MACE-MPA-0 (machine-learned potential) predicts that Au₂MoTa in Pmmm has a Hill shear modulus of 65.40 GPa, a Young's modulus E in the Hill approximation of 178.3 GPa, a Voigt-Reuss-Hill Poisson ratio ν_VRH of 0.363, a longitudinal wave velocity of the polycrystalline aggregate of 4.310 km s⁻¹, a v_t (polycrystal) of 1.997 km s⁻¹ and a θ_D from elastic constants of 260.5 K.
SevenNet-l3i5 (machine-learned potential) gives Bi₂AgRuO₆ in R3 a Hill shear modulus of 16.98 GPa, a Young's modulus E in the Hill approximation of 46.80 GPa, a second-order elastic constant C11 of 125.3 GPa, a second-order elastic constant C12 of 103.2 GPa, a second-order elastic constant C13 of 41.71 GPa and a second-order elastic constant C33 of 54.73 GPa.
PBEsol predicts that Sr₄P₂HBr in R3̄m has a Hill shear modulus of 18.38 GPa, a Young's modulus E in the Hill approximation of 45.41 GPa, a second-order elastic constant C11 of 64.97 GPa, a second-order elastic constant C12 of 23.30 GPa and a second-order elastic constant C13 of 18.60 GPa.
PET-MAD-S 1.6 (machine-learned potential) predicts that Al₄GaP₅ in I4̄ has a Hill shear modulus of 47.89 GPa, a Young's modulus E in the Hill approximation of 119.7 GPa, a second-order elastic constant C11 of 133.5 GPa, a second-order elastic constant C12 of 47.21 GPa, a second-order elastic constant C13 of 58.46 GPa and a second-order elastic constant C33 of 122.8 GPa.
PBEsol predicts that Cs₄SSe in R3̄m has a Hill shear modulus of 5.78 GPa, a Young's modulus E in the Hill approximation of 15.32 GPa, a second-order elastic constant C11 of 21.77 GPa, a second-order elastic constant C12 of 10.58 GPa and a second-order elastic constant C13 of 11.52 GPa.
SevenNet-0 (machine-learned potential) predicts that Zn₂CsRbP₂ in P3̄m1 has a Hill shear modulus of 15.89 GPa, a Young's modulus E in the Hill approximation of 40.63 GPa, a second-order elastic constant C11 of 71.78 GPa, a second-order elastic constant C12 of 32.05 GPa, a second-order elastic constant C13 of 11.13 GPa and a second-order elastic constant C33 of 41.21 GPa.
PBEsol gives YAgTiS4 in Imma a Hill shear modulus of 24.82 GPa, a Young's modulus E in the Hill approximation of 66.95 GPa, a Voigt-Reuss-Hill Poisson ratio ν_VRH of 0.349, a longitudinal wave velocity of the polycrystalline aggregate of 5.062 km s⁻¹, a v_t (polycrystal) of 2.440 km s⁻¹ and a θ_D from elastic constants of 295.0 K.
MACE-MPA-0 (machine-learned potential) predicts that Ir₅Mn in Cmmm has a Hill shear modulus of 195.8 GPa, a Young's modulus E in the Hill approximation of 489.4 GPa, a Voigt-Reuss-Hill Poisson ratio ν_VRH of 0.249, a longitudinal wave velocity of the polycrystalline aggregate of 5.435 km s⁻¹, a v_t (polycrystal) of 3.141 km s⁻¹ and a θ_D from elastic constants of 429.1 K.